## skutterudite IrP3, at 300 K
r2SCAN results
ω at 50% κph accumulation: 60 1/cm
ω at 90% κph accumulation: 132 1/cm

## Ni6Pd2Pt intermetallic (No. 136)
r2SCAN results
electric field gradient Vzz at Pt: 4.12 ×10²¹ V/m²
asymmetry parameter of the electric field gradient at Pt: 0.27

## RhPtZnIn intermetallic (No. 47)
r2SCAN results
electric field gradient Vzz at Pt: 20.6 ×10²¹ V/m²
asymmetry parameter of the electric field gradient at Pt: 0.19

## Cu6Sn5 (C2/c), neutral Sn vacancy, site 4e at 0 0.8 0.25, Sn-rich
r2SCAN results
remark: ends as Cu on Sn's site, 4.7 Å from a vacancy of Cu
Δμ_tot: 0.0 Bohr magnetons

## YAG (Al5O12Y3), W_Y
r²SCAN with HSE06 band edges results
emission FWHM at 300 K for electron capture in charge state +2: 0.73 eV

## CrNiAs (Pnma)
r²SCAN + SOC results
orbital moment μL of Cr for b-axis magnetisation: -0.009 Bohr magnetons
orbital moment μL of As for b-axis magnetisation: 0.004 Bohr magnetons
chromium orbital moment m_orb for S ∥ a: -0.007 Bohr magnetons

## PbSe(111) covered by CaMoO4(112)
r²SCAN+rVV10 with HSE06 band edges results
remark: this method missed its lab check
ΔEc (CaMoO4 relative to PbSe): 0.07 eV

## HgCd2O3 (mercury cadmium oxide) (No. 44), valence-band holes
HSE06 + SOC results
Seebeck coefficient S at T = 600 K and doping concentration 1e+18 cm⁻³: -168 μV K⁻¹
Seebeck coefficient S at T = 600 K and doping concentration 1e+19 cm⁻³: 291 μV K⁻¹
Seebeck coefficient S at T = 600 K and doping concentration 1e+20 cm⁻³: 343 μV K⁻¹
Seebeck coefficient S at T = 600 K and doping concentration 1e+21 cm⁻³: 168 μV K⁻¹